Computed values

Q: What does r²SCAN give for a silicon substitutional on nitrogen in diniobium nitride [P-31m] (lowest-energy inequivalent site, rich limits bounded by the elemental phases or spontaneous vacancy formation, competing compounds not considered) (remark: not checked against measurements)?
A: The solution energy of Si under Nb-rich conditions, relative to bulk Si is 1.44 eV and the solution energy of Si under N-rich conditions, relative to bulk Si is 4.60 eV.

Q: What does r²SCAN give for interstitial C in TiSi2 [Fddd] (most stable site, C next to 4 Si, C taken from CH4 with release of H2) (remark: not checked against measurements)?
A: The heat of solution without zero-point correction is 3.32 eV and the E_sol (with ZPE) is 2.74 eV.

Task: estimate the DD-PBE0 on r²SCAN geometries result for an extra K atom in borosilicate glass with four B to 15 Si (charge +1, Fermi level at mid-gap, mean over cells' lowest sites) (remark: not checked against measurements; the glass is a bond-switching model).
Answer: insertion energy relative to an isolated K atom -3.79 eV

Q: What does r²SCAN give for one bromine atom captured by a single vacancy in tungsten [Im-3m] (Br coordinated by 14 W, vacancy formation energy included, Br from HBr releasing H2) (remark: not checked against measurements)?
A: The heat of solution without zero-point correction is 5.51 eV and the E_sol (with ZPE) is 5.49 eV.